Simulation summary

2D GeSe (monolayer, SnS prototype), +2% biaxial strain, nonpolar reference structure in the polar cell by r2SCAN+rVV10 (remark: not checked against measurements) => energy relative to the polar form 651.11 meV per 4-atom cell